First-principles data

- Cs3Ga2AlTe6 [I-4m2]: r²SCAN+rVV10 shear modulus 18 GPa, modulus of elasticity 44 GPa
- beta-boron suboxide: DFT (r2SCAN) shear modulus 222 GPa, modulus of elasticity 506 GPa [experiment: B6O (R-3m): shear modulus = 204 GPa, Young's modulus = 470 GPa (ceramic, 298 K, with <1% boron, extrapolated to zero porosity)]
- ZrTa2 [I4/mmm]: DFT (PBEsol) shear modulus 49 GPa, modulus of elasticity 132 GPa
- Ca2In2As2Te [P6_3/mmc, No. 194]: r²SCAN+rVV10 shear modulus 32 GPa, modulus of elasticity 80 GPa
- WCo2Be [Fm-3m]: DFT (r2SCAN) shear modulus 107 GPa, modulus of elasticity 280 GPa
- Li2Al2W3TeO16 [P2, No. 3]: DFT (r2SCAN) shear modulus 76 GPa, modulus of elasticity 196 GPa
- Na7O2(PO4) [Cm, No. 8]: DFT (PBEsol) shear modulus 21 GPa, modulus of elasticity 54 GPa
- Y2Pt4GaPb [P-3m1, No. 164]: DFT (PBEsol) shear modulus 37 GPa, modulus of elasticity 102 GPa
- LiCrTe2 [P-3m1, No. 164]: DFT (r2SCAN) shear modulus 27 GPa, modulus of elasticity 66 GPa
- PdTi4Te8 [P3m1, No. 156]: DFT (r2SCAN) shear modulus 19 GPa, modulus of elasticity 49 GPa
- orthorhombic strontium plumbate [Pnma, No. 62]: DFT (r2SCAN) shear modulus 57 GPa, modulus of elasticity 148 GPa
- Pd3Au7 [P-6, No. 174]: DFT (r2SCAN) shear modulus 36 GPa, modulus of elasticity 101 GPa